Formula; Space group; System; Theory; Remark; Result
As dangling bond (backed by one Al, one Ga and one In) with added Br near the interface of Al2O3 on As-terminated In0.5Ga0.5As(001); -; 0.8 Å into the In0.5Ga0.5As from interface 2, the lower As-terminated (001) face of In0.5Ga0.5As against Al2O3; r2SCAN; "one site in one model; the carrier is trapped on other atoms nearby; the site was built around H, so may be tight; a lower structure may be missing; the passivant also bonds to other atoms; a nearby site is lower; a lower state of another sort isn't counted; not checked against measurements"; E_b(Br) at constant q = 0 (vs. free Br atom, E_b > 0 means bound) 1.89 eV
ordered In0.5Al0.5P; P-4m2; Ag substituting for Al, in the growth that favours it most, with chemical potentials relative to the elements of 0 eV for Ag and -1.42 eV for Al; r2SCAN with HSE06 band edges + a polaron self-interaction correction; not checked against measurements; "energy of formation for net charge -1 with the electron chemical potential at the VBM 2.64 eV; formation energy for E_F in the middle of the band gap 1.50 eV"
clean Ru(0001); -; band of the antisymmetric deformation of CH3 bonded to C (4 modes per cell) at the reacting site after the step ZnEt* → Zn* + Et* (earlier: ZnEt2 dissociates at its bond to Et), 1.0 nm² cell; PBEsol; "not checked against measurements; the product may have lower forms"; IR intensity per cell from the dynamic dipole normal to the surface 5.0 km/mol
bare (0001)-oriented slab of hexagonal La2O3; -; "surface O atom (bonded to 3 La, and to N of the adsorbate; 0.6 Å above the adsorbate-free surface's top heavy atom) beside reacted NF3 (split into NO (with O from the slab, on La and O) and 3 × F (on La)), coverage 0.83 per nm²"; HSE06 ΔSCF on r2SCAN+rVV10 geometries; "its lab check passed, but had no case like this; the substrate's O line converged slowly; other products may be lower; a little less sure, as it converged slowly"; XPS chemical shift of O 1s from the substrate component 3.80 eV
surface step H2* + Cl* → HCl* + H* on the mixed Al/Rh-terminated RhAl(110) surface carrying 6.9 preadsorbed Cl per nm²; -; 1.01 nm² cell; harmonic transition-state theory on RPBE//rev-vdW-DF2; -; "log10 of the forward rate constant in site⁻¹ s⁻¹ at 200 °C and unit coverages 2.9; log10 of the forward rate constant in site⁻¹ s⁻¹ at 300 °C and unit coverages 4.6; log10 of the forward rate constant in site⁻¹ s⁻¹ at 400 °C and unit coverages 5.9"
amorphous Ga-Zn oxide (Ga:Zn = 1:2); -; O atom (neighbours Ga at 1.89 Å (which has 4 O), Ga at 1.92 Å (4 O), Zn at 2.07 Å (4 O), Zn at 2.25 Å (4 O)), defect-free, quenched sample 2, 1 eV broadening, energy scale calibrated to ZnO's measured peak; r2SCAN with a full core hole; "such values missed their lab check; a learned potential made the glass"; "O K-edge XANES onset energy at σ = 0.25 Mb 532.83 eV; O K-edge XAS centroid (528–548 eV) 538.58 eV; O K-edge XANES peak energy (peak 1 of 2) 534.7 eV; O K-edge NEXAFS peak energy (2nd peak out of 2) 545.7 eV"
gamma-InSe; R3m; Ag interstitial defect; HSE06 + a hydrogenic model with r2SCAN's band mass; "a lower state may be missing; less sure for a partly filled d or f shell; this method missed its lab check"; "donor level (+1/0) above E_v 1.13 eV; donor ionization energy (+1/0) 0.02 eV"
HF-mediated splitting of the Al–O bond in the Al(OH)2(H2O)-OSi(OH)3 cluster model of aluminum silicate in aqueous media; -; 3 further explicit waters, etchant at 1 mol/L, a path on which the metal first binds the new group; ωB97M-V/SMD//B3LYP-D4; "this method missed its lab check; includes the metal's uptake of water; the metal may hold too few waters; forms with a further bridge, which can be much lower, were left out"; G(product complex) − G(separated reactants) at 25 °C -34.1 kJ/mol
otherwise clean GaAs(001)-c(4×4)α; -; "reaction PH3(g) + Cl* → PH2* + HCl(g) (exchange with a surface group; the molecule's H atom bonds to the surface group's Cl atom, and the rest of the molecule stays on the surface) at a surface Ga atom, a neighbouring As bears H, the dimer is the middle one of its block, 1.28 nm² cell"; rev-vdW-DF2//r2SCAN+rVV10; "not checked against measurements; the barrier may be largely the molecule's release from another site"; "activation energy from the adsorbed state 1.51 eV; TS energy vs. separated reactants 0.81 eV; reverse activation energy from the adsorbed products 0.09 eV"
O vacancy with 2 added H atoms near the amorphous HfO2/amorphous InGaZnO4 interface; -; 2.0 Å into the amorphous InGaZnO4 from interface 2; HSE06; "one site in one model; the passivant doesn't stay bonded at the defect"; spin-only total magnetic moment of the supercell, charge state +2 0.00 μ_B
4H-SiC; P63mc; C-Sc pair (C_i–Sc_Si), on the quasi-cubic site of Si, net spin 0 μB at charge -1 and 1 μB at charge -2; HSE06; such energies were too low in their lab check; "vertical optical ionization energy, electron to the conduction band, initial charge state -2 0.88 eV; vertical PL energy, valence band hole captured by the defect at q = -2 2.26 eV"
amorphous In-Zn oxide (In:Zn = 5:1); -; O atom (bonded to 4 In at 2.13 to 2.40 Å) (the lower in coupling of 2 such), defect-free, quenched sample 5; HSE06 on r2SCAN geometries; "such values missed their lab check; a learned potential made the glass"; ¹⁷O quadrupole coupling C_Q (eQV_zz/h) 2.26 MHz
bixbyite In2O3; Ia-3; Mg substituting for In, on the 24d site with 6 O neighbours at a mean 2.19 Å, with the pure elements as reservoirs; HSE06; not checked against measurements; "formation energy for E_F in the middle of the band gap -0.21 eV; most stable charge state with the Fermi level at midgap -1 e; energy of formation for net charge +1 with the electron chemical potential at the VBM -1.34 eV; energy of formation for net charge -1 with the electron chemical potential at the VBM 1.09 eV"
cation-codoped polar orthorhombic ZrO2 containing La (12.5% of cation sites) and W (6.25% of cation sites); -; stress-free, one quasi-random Zr26La4W2O64 cell, uniform polarization reversal through the tetragonal structure; HSE06 on r2SCAN+rVV10 geometries; the tetragonal structure is distorted; calculated VBM–CBM gap (at the transition state) 3.97 eV
gas-phase dissociative ionization e⁻ + NbCl4(OiPr) → NbCl4⁺ + OiPr + 2 e⁻; -; -; B2GP-PLYP-D3(BJ)//ωB97X-D3(BJ); not checked against measurements; reaction threshold energy from thermochemistry at 0 K 11.28 eV
ScAl; Pm-3m; Mg diffusion via vacancies, on Sc's site, paired with a vacancy of Sc; PBEsol on r2SCAN geometries; not checked against measurements; E_b(solute–vacancy), with E_b > 0 for attraction 0.04 eV
α-Al2O3; -; Ni interstitial defect, charge -1, spin 1/2, about C1 symmetry, nucleus: Al with 6 O at 1.91 to 2.01 Å and 1 Ni at 2.22 Å, 2.22 Å from the atom with the most spin; DD-PBE0 on HSE06 geometries; this charge is never the stable one; "e²qQ/h of ²⁷Al -6.51 MHz; Voronoi spin population of the atom 0.050 electrons"
trimethylsilylated α-cristobalite SiO2(101) with 2.4 OSiMe3 and 2.4 OH per nm²; -; etch step (*O)Si(CH3)3 + HF(g) + H2O(g) → (*O)SiF(CH3)2 + CH4(g) + H2O(g) (HF replacing CH3, with H2O as the proton's relay), 1.63 nm² cell; HSE06-D3(BJ)//r2SCAN+rVV10; "r2SCAN+rVV10 missed its lab check on barriers; a higher saddle may lie on the way"; "activation energy from the adsorbed state 2.59 eV; E_TS relative to the separated reactants 1.24 eV; reverse activation energy from the adsorbed products 3.45 eV"
2H-MoTe2; -; F substituting for Te; DD-RSH-CAM; -; "nearest-neighbour F–Mo distance, charge state 0 2.12 Å; Δr(F) from the lattice site, q = 0 0.72 Å"
Si(001) surface covered with SiO2; -; Si dangling bond (backed by three Si, a centre of the Pb family) near the interface, 0.9 Å into the Si from interface 1, total charge -1, reaction: Si-H + H in a bond of the channel → bare Si + H2; HISS; "one path at one site in one model; the bonds that change differ from those named; the reactants have a lower arrangement; the same calculation in HSE06 missed its lab check"; energy of the initial state relative to the neutral dangling bond alone, H2 in the gas and an electron at the conduction edge of Si 0.03 eV
SiH2I2 on the Si-terminated (10-12) surface of NbSi2 precovered with 9.1 Cl/nm²; -; 1.53 nm² cell; rev-vdW-DF2; "this method missed its lab check on clean surfaces; the surface itself rearranges; the layer rearranges into a lower form than its reference; it may split as it lands; the layer has a lower arrangement that the search missed; the search may have missed a lower arrangement of the layer; may include a further rebuilding of the surface"; surface binding energy of the adsorbate, E_b (negative if bound) -0.38 eV
oxygen vacancy (V_O) in the vicinity of the β-Ga2O3(010)/amorphous SiO2 interface; -; 3.1 Å into the amorphous SiO2 from interface 1, at a site bonded to 2 Si; r2SCAN; "one site in one model; a nearby site is lower; a lower state of another sort isn't counted; the same calculation in HSE06 missed its lab check"; (+2/0) charge transition level above the VBM of β-Ga2O3 1.21 eV
gaseous Co(NH2)(chd); -; name: amido(1,3-cyclohexadiene)cobalt; CCSD(T)//ωB97X-D3(BJ); "not checked against measurements; a ground state's spin is unsure"; VDE (anion) 1.41 eV
AlCl3 adsorbed on the Al/Sc-terminated (111) surface of Al3Sc precovered with 2.5 Me-amd per nm²; -; 2.03 nm² cell, Me-amd: N,N'-dimethylacetamidinate; rev-vdW-DF2; "this method missed its lab check on clean surfaces; the layer rearranges into a higher form than its reference, and a lower one may exist"; surface binding energy of the adsorbate, E_b (negative if bound) -1.82 eV
second intermediate in the aqueous cleavage of the Si-Si bond of SiH(OSiH3)(SiH3)-SiH3 (a cluster model of silicon's native oxide) by NH2O⁻; -; "3 further explicit waters, etchant at 1 mol/L, associative path; at this point: with the bond broken and a new group on the center"; ωB97M-V/SMD//B3LYP-D4; -; "Wiberg bond index (WBI) for the Si-Si bond to the departing group 0.12; intrinsic atomic orbital partial charge on the central silicon atom 1.16 e; intrinsic atomic orbital (IAO) charge of the departing silicon -0.27 e"
lone Nb ad-atom on Al(111); -; -; transition-state theory on RPBE with r2SCAN+rVV10's prefactor; "the same calculation in r2SCAN+rVV10 missed its lab check on barriers; functionals disagree on its spin; only a scale, as the barrier is under 3 kT"; jump rate per path along the easiest diffusion direction at 400 °C 2.1e+11 s⁻¹
amorphous In-Ga-Zn oxide (In:Ga:Zn = 1:3:6); -; "O atom (neighbours Ga at 1.83 Å (which has 4 O), Zn at 1.89 Å (4 O), In at 2.08 Å (3 O); 3.51 Å from the defect) at an O vacancy holding one H (charge 0; as H on metal; the missing O was bonded to 4 Zn; nearest metals Zn at 1.8 Å, Zn at 2.2 Å, Zn at 2.8 Å, Zn at 2.9 Å and In at 3.4 Å)"; LAK on r2SCAN geometries; "a learned potential made the glass; it may ionize in a larger cell; this form is never the stable one in HSE06"; "N_s↑ − N_s↓ in the atom's PAW sphere 0.010 electrons; p contribution to the atom's net spin in its projector augmented-wave (PAW) sphere 0.064 electrons"
Ge(100)-(2×1), with one H on each dimer atom; -; band of the bend of GeH bonded to three Ge (2 modes per cell) at the reacting site before the step Ge-H* + Hf(NEtMe)4 → Ge-NEtMe* + HfH(NEtMe)3, 1.3 nm² cell; rev-vdW-DF2; -; intensity-weighted ⟨ν̃_harm⟩ 516 cm^-1
hydroxylated MgO(111), with 13.1 bridging OH per nm²; -; recoil ejection of Mg from the surface, kick along the outward normal to the Mg atom, which has 6 Mg-O bonds to the surface and lies 2.02 Å below the highest atom, 0.91 nm² cell at 0 K, one trajectory after a recoil of 22.13 eV; r2SCAN molecular dynamics; -; "force on magnesium directed back towards the surface at 4.12 fs 5.38 eV/Å; force on magnesium directed back towards the surface at 8.49 fs 4.29 eV/Å; force on magnesium directed back towards the surface at 12.36 fs 2.68 eV/Å; force on magnesium directed back towards the surface at 17.23 fs 4.10 eV/Å; force on magnesium directed back towards the surface at 21.49 fs 5.25 eV/Å; force on magnesium directed back towards the surface at 27.23 fs 5.15 eV/Å"
near-interface Si dangling bond with three C back-bonds at SiO2/4H-SiC(11-20); -; 0.8 Å into the 4H-SiC from interface 1, total charge 0, reaction: Si-H + H2O → Si-OH + H2; RPBE; "one path at one site in one model; the products have a lower arrangement; not checked against measurements"; final-state energy relative to the isolated neutral passivated site and gas-phase H2O 1.76 eV
Ge (Fd-3m) doped with 1.56 at.% substitutional S (6.8×10²⁰ cm⁻³); -; periodic array of neutral dopants, at the undoped r2SCAN lattice; r2SCAN; not checked against measurements; calculated lattice-strain contribution to the doping-induced band gap change -0.017 eV
clean GaN(10-10) slab; -; "Cl atom (in Cl4Si2; bonded to Si, and to Ga of the surface; one of 2 alike) of reacted Si2Cl6 (split into Cl4Si2 (on Ga and N) and 2 × Cl (on Ga)), coverage 1.01 per nm²"; r2SCAN ΔSCF on r2SCAN+rVV10 geometries; "its lab check passed, but had no case like this; other products may be lower"; Cl 2p3/2 core-level binding energy (CLBE, from the surface's pre-adsorption vacuum level, aligned to one measured peak) 205.29 eV